DFT results

Compound	Symmetry	Method	Result
BaMg4Sn8	I4/mmm	r²SCAN	quadrupole coupling size (Mg) 1.31 MHz; highest NQR line (Mg) 0.361 MHz
Cs6OBr3	R-3c	r2SCAN+rVV10	quadrupole coupling size (O) 0.043 MHz; highest NQR line (O) 0.013 MHz; field gradient Vzz (Br) -0.55 ×10²¹ V/m²; field gradient's asymmetry (Br) 0.76; quadrupole coupling size (Br) 4.12 MHz; highest NQR line (Br) 2.25 MHz
Sr2Ru2P2N	C2/m	r²SCAN	quadrupole coupling size (N) 0.664 MHz; highest NQR line (N) 0.627 MHz
RbSrPS₄	P2₁/m	r2SCAN+rVV10	quadrupole coupling size (Sr) 28.0 MHz; highest NQR line (Sr) 4.55 MHz; field gradient Vzz (P) 0.83 ×10²¹ V/m²; field gradient's asymmetry (P) 0.12
Ca₆Al₂N	I4/mmm	r²SCAN	quadrupole coupling size (N) 0.071 MHz; highest NQR line (N) 0.053 MHz
KCuMnSe₃	P2₁/m	r²SCAN	quadrupole coupling size (Cu) 10.8 MHz; highest NQR line (Cu) 5.88 MHz; field gradient Vzz (Mn) 0.57 ×10²¹ V/m²; field gradient's asymmetry (Mn) 0.34; quadrupole coupling size (Mn) 4.53 MHz; highest NQR line (Mn) 1.33 MHz
BaSr₂CdO₄	Cmcm	r²SCAN	quadrupole coupling size (Sr) 30.9 MHz; highest NQR line (Sr) 5.14 MHz; field gradient Vzz (Cd) -2.19 ×10²¹ V/m²; field gradient's asymmetry (Cd) 0.97
BaMgGeSe₄	P2₁/m	r2SCAN+rVV10	quadrupole coupling size (Mg) 9.64 MHz; highest NQR line (Mg) 2.87 MHz; field gradient Vzz (Ge) 3.83 ×10²¹ V/m²; field gradient's asymmetry (Ge) 0.21; quadrupole coupling size (Ge) 18.2 MHz; highest NQR line (Ge) 3.02 MHz
Sc₄CoRu₂Ga	R-3m	r²SCAN	quadrupole coupling size (Ru) 11.0 MHz; highest NQR line (Ru) 3.23 MHz; field gradient Vzz (Ga) -0.25 ×10²¹ V/m²; field gradient's asymmetry (Ga) 0.58; quadrupole coupling size (Ga) 1.01 MHz; highest NQR line (Ga) 0.534 MHz
CsKHfO3	Cmcm	r²SCAN	quadrupole coupling size (K) 3.06 MHz; highest NQR line (K) 1.65 MHz; field gradient Vzz (Hf) -16.0 ×10²¹ V/m²; field gradient's asymmetry (Hf) 0.77; quadrupole coupling size (Hf) 1303 MHz; highest NQR line (Hf) 262 MHz
Nb2CoAu	P4/mmm	r²SCAN	quadrupole coupling size (Co) 22.9 MHz; highest NQR line (Co) 4.90 MHz
Na₃Sc₃TiS₈	R-3m	r²SCAN	quadrupole coupling size (Sc) 2.34 MHz; highest NQR line (Sc) 0.488 MHz; field gradient Vzz (Ti) -0.071 ×10²¹ V/m²; field gradient's asymmetry (Ti) 0.00; quadrupole coupling size (Ti) 0.423 MHz; highest NQR line (Ti) 0.091 MHz
BaPdSi4	C2/m	r²SCAN	quadrupole coupling size (Pd) 44.5 MHz; highest NQR line (Pd) 12.3 MHz
ScCoNiSi₂	I-4m2	r²SCAN	quadrupole coupling size (Co) 16.0 MHz; highest NQR line (Co) 3.43 MHz; field gradient Vzz (Ni) -0.75 ×10²¹ V/m²; field gradient's asymmetry (Ni) 0.00; quadrupole coupling size (Ni) 2.93 MHz; highest NQR line (Ni) 1.47 MHz
C₈H₄CuN₂O₄	Pnma	r2SCAN+rVV10	quadrupole coupling size (N) 3.31 MHz; highest NQR line (N) 2.82 MHz
CsZn₂(BO₃)F₂	R32	r²SCAN	quadrupole coupling size (Zn) 6.88 MHz; highest NQR line (Zn) 2.06 MHz; field gradient Vzz (B) 2.58 ×10²¹ V/m²; field gradient's asymmetry (B) 0.00; quadrupole coupling size (B) 2.53 MHz; highest NQR line (B) 1.26 MHz
Ba₃LaScS₆	R-3c	r2SCAN+rVV10	quadrupole coupling size (La) 96.0 MHz; highest NQR line (La) 20.6 MHz; field gradient Vzz (Sc) -0.78 ×10²¹ V/m²; field gradient's asymmetry (Sc) 0.00; quadrupole coupling size (Sc) 4.13 MHz; highest NQR line (Sc) 0.885 MHz
CoHC₅O₄	C2/m	r²SCAN	quadrupole coupling size (H) 0.197 MHz; highest NQR line (H) 0.150 MHz
TiNbC	R-3m	r²SCAN	quadrupole coupling size (Nb) 11.7 MHz; highest NQR line (Nb) 1.96 MHz; field gradient Vzz (C) 0.53 ×10²¹ V/m²; field gradient's asymmetry (C) 0.00
Mg14CoNi	Amm2	r²SCAN	quadrupole coupling size (Ni) 2.87 MHz; highest NQR line (Ni) 1.45 MHz
BaZnAs₂	Cmcm	r2SCAN+rVV10	quadrupole coupling size (Zn) 0.947 MHz; highest NQR line (Zn) 0.260 MHz
HfNbSb	Pmmn	r²SCAN	quadrupole coupling size (Nb) 34.4 MHz; highest NQR line (Nb) 5.56 MHz; field gradient Vzz (Sb) 4.29 ×10²¹ V/m²; field gradient's asymmetry (Sb) 0.47; quadrupole coupling size (Sb) 56.3 MHz; highest NQR line (Sb) 16.2 MHz
NaVBr4	P-1	r2SCAN+U+rVV10	quadrupole coupling size (V) 9.12 MHz; highest NQR line (V) 1.88 MHz
Sc₃Co₂NiSn₃	P-62m	r²SCAN	quadrupole coupling size (Co) 84.7 MHz; highest NQR line (Co) 18.1 MHz; field gradient Vzz (Ni) 4.84 ×10²¹ V/m²; field gradient's asymmetry (Ni) 0.00; quadrupole coupling size (Ni) 19.0 MHz; highest NQR line (Ni) 9.49 MHz
C₁₄H₁₂ClIN₂O₃	P-1	r2SCAN+rVV10	quadrupole coupling size (Cl) 68.1 MHz; highest NQR line (Cl) 34.2 MHz
CoBiSb	Pmn2₁	r²SCAN	quadrupole coupling size (Bi) 451 MHz; highest NQR line (Bi) 74.8 MHz; field gradient Vzz (Sb) -21.1 ×10²¹ V/m²; field gradient's asymmetry (Sb) 0.09; quadrupole coupling size (Sb) 277 MHz; highest NQR line (Sb) 82.9 MHz
CaGdPd₄In₂	P-6m2	r²SCAN	quadrupole coupling size (Gd) 279 MHz; highest NQR line (Gd) 140 MHz; field gradient Vzz (In) 18.0 ×10²¹ V/m²; field gradient's asymmetry (In) 0.00; quadrupole coupling size (In) 336 MHz; highest NQR line (In) 55.9 MHz
Mg₁₄ZnAlO₁₆	Pmmm	r²SCAN	quadrupole coupling size (Al) 16.2 MHz; highest NQR line (Al) 4.65 MHz
NiMnS₃	R-3	r²SCAN	quadrupole coupling size (Mn) 4.72 MHz; highest NQR line (Mn) 1.42 MHz; field gradient Vzz (S) -5.45 ×10²¹ V/m²; field gradient's asymmetry (S) 0.19; quadrupole coupling size (S) 9.15 MHz; highest NQR line (S) 4.60 MHz
Ti₂MoAl₃	Cmmm	r²SCAN	quadrupole coupling size (Mo) 0.333 MHz; highest NQR line (Mo) 0.100 MHz
Ca₂NCl	R-3m	r²SCAN	quadrupole coupling size (N) 0.540 MHz; highest NQR line (N) 0.405 MHz; field gradient Vzz (Cl) 2.67 ×10²¹ V/m²; field gradient's asymmetry (Cl) 0.00; quadrupole coupling size (Cl) 5.27 MHz; highest NQR line (Cl) 2.63 MHz
MnInCl₂F	P4/mmm	r2SCAN+U	quadrupole coupling size (In) 9.78 MHz; highest NQR line (In) 1.63 MHz; field gradient Vzz (Cl) 6.20 ×10²¹ V/m²; field gradient's asymmetry (Cl) 0.51; quadrupole coupling size (Cl) 12.2 MHz; highest NQR line (Cl) 6.38 MHz